Computed values

Task: estimate the PBEsol+D3(BJ) result for Mg₂PI (space group R3m).
Answer: calculated band-gap energy 1.1 eV

Q: What does PBE+SOC give for InGa₂N₂As (space group P3m1) ((112̄0) biaxial strain, ε = -1%)?
A: The calculated band-gap energy is 0.0 eV.